When the reaction Ru(tmm)(CO)3 → Ru(tmm)(CO)2* + CO* (Ru(tmm)(CO)3 = tricarbonyl(trimethylenemethane)ruthenium) at a full inhibitor layer of 1-hexene (bound by BuCHCH2 → C6H11* + ½ H2; 4.4 per nm²) on clean Ru(0001) (lateral cell area: 1.57 nm²) is calculated with r²SCAN+rVV10 (remark: an unconfirmed saddle; the inhibitors move aside, over an unknown barrier), the shorter of the two reacting Ru-C distances at the TS is 1.98 Å, the transition-state Ru-C distance of the reacting pairs, longer of the two is 2.45 Å and the transition-state Ru–Ru distance between the reacting atoms is 2.65 Å.

We ran transition-state theory on HSE06-D3(BJ)//r²SCAN+rVV10 on the reaction O-H* + HfCl4 → O-HfCl3* + HCl at a full inhibitor layer of FC6H4NH2 (bound by FC6H4NH2 + OH* → C6H5NF* + H2O; 3.3 per nm²), less one molecule per cell, on a-HfO2 with an OH site density of 6.7 sites/nm² (1.19 nm² periodic slab, gas held at 10 Pa) (remark: not checked against measurements; one patch of a glass that a learned potential made; with estimated vibrations) and found that its Arrhenius activation energy at 250 °C, relative to the adsorbed state is 1.79 eV, its log10 of the rate constant from the adsorbed state in s⁻¹ at 250 °C is -4.2, its common logarithm of the rate coefficient for the reverse process (per second) at 250 °C is 8.0 and its log10 of the fraction of impinging molecules that react at 250 °C is 0.0.

When the reaction C5HF6O2* + H2 → Hhfac + H* at a full inhibitor layer of hexafluoroacetylacetone (enol) (bound by Hhfac → C5HO2F6* + ½ H2; 2.8 per nm²) on clean TiN (100) facet (1.78 nm² periodic slab, gas held at 10 Pa) is calculated with transition-state theory on rev-vdW-DF2//r²SCAN+rVV10 (remark: r2SCAN+rVV10 missed its lab check on layers' densities and losses; a higher saddle may lie on the way; an unconfirmed saddle; an upper limit; its electronic state is in doubt), the Arrhenius activation energy at 250 °C, relative to the adsorbed state is 1.61 eV, the log10 of the rate constant from the adsorbed state in s⁻¹ at 250 °C is -3.5 and the log10 of the fraction of impinging molecules that react at 250 °C is -17.8.

When WF6 adsorbed on a full inhibitor layer of butanethiol (bound by BuSH → C4H9S* + ½ H2; 6.1 per nm²), less one molecule per cell, on clean W(110) (1.48 nm² periodic slab, gas held at 10 Pa) is calculated with transition-state theory on r²SCAN+rVV10 (remark: not checked against measurements; the inhibitors move aside, over an unknown barrier; the reference layer relaxed to a lower form; with estimated vibrations), the log10 θ_mol,eq (fractional, non-reactive) at 400 °C is -0.1.